Calculated properties

At the PW91 level, a neutral V_Ta center (site 2 of 2) in TaC (tantalum monocarbide) (P63mc) (Ta-rich environment, 32 atoms per supercell) (remark: doubtful: it includes the strain energy of another functional's geometry) shows a defect formation energy of 3.92 eV.
At the DFT-PBEsol level, a (110)-oriented surface of TaAs (tantalum monoarsenide) (I41md) (thickness t = 4.9 Å) shows a mean distance to the nearest neighbour of 2.581 Å, a distance between the film's outermost nuclei of 4.021 Å and a shortest distance between two atoms of 2.556 Å.
At the SevenNet-l3i5 (machine-learned potential) level, the (001) surface of rock-salt InN (Fm-3m) (16.3 Å film) shows a surface energy of 0.62 J/m2.
According to DFT (LDA), the (010) surface of Cs2KRbS6 (Cm) (11.4 Å film) (remark: doubtful: it includes the strain energy of another functional's geometry) has a surface energy of 0.31 J/m2.
According to DFT-PBEsol, the (100) surface of RuB2 (Pmmn) (4.3 Å film) (remark: doubtful) has a density of states within about 0.2 eV of the Fermi level of 0.456 states/eV per atom.
At the DFT-PBE level, a (110)-oriented surface of ordered Mg0.75Zn0.25O (P4/mmm) (thickness t = 8.5 Å) shows an electron affinity of 1.94 eV.
At the rev-vdW-DF2 level, a nanosheet of ordered PtS0.5Se1.5 (P2/m) (2 layers thick) shows an electron affinity of 4.67 eV.
At the DFT (LDA) level, a neutral V_Cd center (site 2 of 2) in Al8Cd2NiPt (P2/m) (pure-element reservoirs, 24-atom supercell) (remark: doubtful: it includes the strain energy of another functional's geometry) shows a defect formation energy of 0.89 eV.
At the RPBE level, a (10-10)-oriented surface of L11 CuNi (R-3m) (thickness t = 5.0 Å) shows a net moment of 0.19 μB/atom.
According to DFT-PBE, Ta4Co8AlAg3 (I4/mmm) has an energy of mixing from TaCo2Ag and TaCo2Al in the P4/mmm structure of 6.550 meV/atom.
At the DFT-PBEsol level, a (110)-oriented surface of α-elemental tin (Fd-3m) (d_slab = 11.5 Å, hydrogen termination) shows an ionization energy of 4.45 eV.
According to PBE+D3(BJ), ordered SnS1.25Se0.75 (Pm) has a mean spacing of the layers of 5.911 Å.